According to r2SCAN+rVV10, the reaction O-H* + MoO2Cl2 → O-MoO2Cl* + HCl on non-crystalline HfO2 with 6.7 surface OH groups per square nanometer (1.19 nm² cell) (remark: one patch of a glass that a learned potential made) has a dTS(H–Cl) of the bond formed in the reaction of 1.53 Å, a dTS(Mo–O) of the bond formed in the reaction of 1.86 Å, a dTS(O–H) of the bond cleaved in the reaction of 1.24 Å, a dTS(Mo–Cl) of the bond cleaved in the reaction of 3.66 Å and a lower bound on the imaginary frequency of the transition state of 365 cm-1.

According to transition-state theory on optB88-vdW//r2SCAN+rVV10, the reaction aniline → NHPh* + H* (by N-H scission, opening one of the surface's Si-N bonds) on amorphous Si2N2O with 1.7 NH2, 3.4 OH and 3.4 NH per nm² (1.18 nm² cell, gas at 10 Pa) (remark: r2SCAN+rVV10 missed its lab check on sticking probabilities; its edge-sharing tetrahedra may be unusually reactive; one patch of a glass that a learned potential made; the product can fall back, so it assumes a further step that takes 1 s; the slab has a lower form; with estimated vibrations) has a common logarithm of the net per-site reaction rate in s⁻¹ at 150 °C, competition from other reactions ignored of -9.9, a common logarithm of the net per-site reaction rate in s⁻¹ at 250 °C, competition from other reactions ignored of -8.2, a common logarithm of the net per-site reaction rate in s⁻¹ at 350 °C, competition from other reactions ignored of -7.5 and a common logarithm of the net per-site reaction rate in s⁻¹ at 450 °C, competition from other reactions ignored of -8.2.

According to r2SCAN+rVV10, bare β-Ga2O3(010) (remark: the surface is metastable, as it has a lower form; a thin slab's edges, which may be those of its other face) has a valence band maximum relative to vacuum of -6.41 eV and a CBM energy relative to vacuum of -4.49 eV.

According to a collision-limit estimate on CCSD(T)//PBE0-D3(BJ), the gas-phase reaction Ta(NMe2) → Ta + NMe2 (remark: not checked against measurements; spin-orbit coupling is treated only roughly; the program warned about an electronic state) has a log10(k∞,max/s⁻¹) at 200 °C of -17.1, a log10(k∞,max/s⁻¹) at 300 °C of -11.3 and a log10(k∞,max/s⁻¹) at 400 °C of -7.2.

According to rev-vdW-DF2, RuCp2 adsorbed on Ru(0001) precovered with 7.5 NH per nm² (1.59 nm² cell) has a longest Ru–C bond in the adsorbed species of 2.22 Å and a longest carbon-carbon bond length in the adsorbate of 1.44 Å.

According to optB88-vdW//r2SCAN+rVV10, the reaction Ru(chd)(CO)3 → Ru(chd)(CO)2* + CO* (Ru(chd)(CO)3 = tricarbonyl(1,3-cyclohexadiene)ruthenium) at a full inhibitor layer of butanal (bound by butanal → C4H7O* + ½ H2; 5.6 per nm²), less one molecule per cell, on pristine (100) surface of TiN (1.78 nm² cell) (remark: not checked against measurements; its electronic state is in doubt) has an energy barrier with respect to the adsorbed state of 1.90 eV.

At the transition-state theory on r2SCAN+rVV10 level, the reaction SiCl4(g) + H* → SiCl3* + HCl(g) (exchange with a surface group; the two bonds swap partners) at a surface Si atom that is rebonded to a step on H-passivated Si(001)-(2×1) with rebonded SB step edges (4.73 nm² cell) (remark: not checked against measurements; a lower path may exist) shows a common logarithm of the barrier-crossing frequency per free site, in s⁻¹, from the gas at 1 Torr and 400 °C of -9.9, a common logarithm of the barrier-crossing frequency per free site, in s⁻¹, from the gas at 1 Torr and 600 °C of -6.9, a common logarithm of the barrier-crossing frequency per free site, in s⁻¹, from the gas at 1 Torr and 800 °C of -5.0, a common logarithm of the barrier-crossing frequency per free site, in s⁻¹, from the gas at 1 Torr and 1000 °C of -3.6, a log10 k_ads→TS (k in s⁻¹) at 400 °C of -1.5 and a log10 k_ads→TS (k in s⁻¹) at 600 °C of 1.9.

At the r2SCAN+rVV10 level, wurtzite-structure GaN containing 16.7 at.% zinc and 16.7 at.% zirconium relative to total cations ((0001) film at 0% biaxial strain, one quasi-random Ga32Zn8Zr8N48 cell, single domain) shows an electronic (clamped-ion) part of the piezoelectric coefficient e33 of -0.93 C/m², an e33^int of 2.71 C/m² and a clamped-ion C33 of 397 GPa.

At the scalar-relativistic r2SCAN level, a neutral Br atom interacting with a neutral La atom in vacuum (lowest electronic state found, positive if the La end is positive) shows a dipole moment at R = 0.7 Å of 0.24 D, a dipole moment at R = 0.8 Å of 1.12 D, a dipole moment at R = 0.9 Å of 1.92 D, a dipole moment at R = 1 Å of 2.23 D, a dipole moment at R = 1.1 Å of 2.11 D and a dipole moment at R = 1.2 Å of 1.00 D.

According to HSE06-D3(BJ)//r2SCAN+rVV10, the etch step *Zn + *OH + HCl(g) → *Zn-Cl + H2O(g) (HCl turning OH into H2O) on hydroxylated wurtzite ZnO(0001), with 5.6 bridging OH per nm² (1.08 nm² cell) (remark: not checked against measurements; the polar slab has an unscreened field) has a ΔEr from isolated reactants to desorbed products of -1.19 eV, an overall reaction energy at the most favorable site found, separated reactants to separated products of -1.36 eV, a ΔE_rxn (separated reactants → adsorbed products, before desorption) of -2.30 eV and a product desorption energy of 1.10 eV.

According to DFT-PBEsol, the asymmetric 52.2° grain boundary (3 -4 0)/(2 -11 10) (Σ75) in fcc Ir (remark: not checked against measurements) has a grain-boundary energy γGB of 1.99 J/m².

According to CCSD(T)//ωB97X-D3(BJ), gaseous SbBr2 (name: antimony dibromide) (remark: not checked against measurements) has an ionization energy without geometry relaxation of 8.09 eV, an adiabatic ionization energy (AIE) of 8.07 eV and a vertical electron affinity (VEA) of 1.77 eV.

According to rev-vdW-DF2, the reaction CF3C(O)CO* → CF3CO* + CO* on Rh(211) (remark: not checked against measurements) has a reaction energy relative to isolated adsorbed species, without coadsorbate interactions of -1.05 eV.

According to scalar-relativistic LDA, a neutral I atom interacting with a neutral Au atom in vacuum (lowest electronic state found, relative to the separate atoms) (remark: not checked against measurements) has a potential energy of interaction with the atoms 0.9 Å apart of 543.2 eV, a potential energy of interaction with the atoms 1 Å apart of 342.3 eV, a potential energy of interaction with the atoms 1.1 Å apart of 216.1 eV, a potential energy of interaction with the atoms 1.2 Å apart of 136.7 eV, a potential energy of interaction with the atoms 1.3 Å apart of 86.43 eV and a potential energy of interaction with the atoms 1.4 Å apart of 54.38 eV.

According to r2SCAN-D4//ωB97X-D3(BJ), the gas-phase dissociation ZnMe(nPr) → Zn(nPr) + CH3 (remark: not checked against measurements) has a BDE(0 K) of 2.86 eV.

At the LDA on r2SCAN+rVV10 geometries level, a shorted capacitor of polar (Pca21) Hf0.5Zr0.5O2 (001) between CoAl(110) electrodes (8 cation planes thick, ordered alloy, CsCl-type CoAl strained to fit the film, abrupt single-domain model, polarization counted from cubic fluorite, polarized from bottom to top, with one O moved from the film's outermost layer into the electrode at the bottom interface, one per 79 Å², neutral cell) (remark: not checked against measurements; the electrode is strained by up to 6.9%; an unfinished lab check has two electrodes in the wrong order) shows an energy with that O displaced into the electrode, relative to leaving it in place of 3.12 eV.